Calculated properties

crystal, space group, case, functional, specific surface energy [J/m2]
GeSiB5, "P2_1/c, monoclinic", (21-1) surface, r²SCAN, 2.30
Co3Ru, "P-6m2, hexagonal", (10-11) surface, r²SCAN, 2.41
Li2PtAl, F-43m, (221) surface, r²SCAN, 1.02
CaSnSe2, "I4_1/amd, tetragonal", (100) surface, r2SCAN+rVV10, 0.39
LiPd2Al3, P-3m1, (0001) surface, r²SCAN, 1.23
α-GeTe, R3m, (01-12) surface, r2SCAN+rVV10, 0.37
EuBr2 (europium(II) bromide), "Pa-3, cubic", (100) surface, r2SCAN+rVV10, 0.35
CaAgAsO4, "Pnma, orthorhombic", (130) surface, r²SCAN, 0.64
TiSeS, "P-3m1, trigonal", (0001) surface, r2SCAN+D4, 0.14
BiBO3 (bismuth orthoborate), "P2_13, cubic", (110) surface, r²SCAN, 0.42
Re5IrAl7, "I4mm, tetragonal", (110) surface, GGA-PBEsol, 2.11
Tl3NbS4, Fdd2, (110) surface, r2SCAN+rVV10, 0.24
CuTcO4, "Pbcn, orthorhombic", (110) surface, r2SCAN+U+rVV10, 0.51
Be2TeSe, "I-42d, tetragonal", (102) surface, r2SCAN+rVV10, 0.62
Hf2TaNbC4, P2/m, (10-1) surface, r²SCAN, 1.74
MoOsB4, P-6m2, (21-30) surface, r²SCAN, 3.11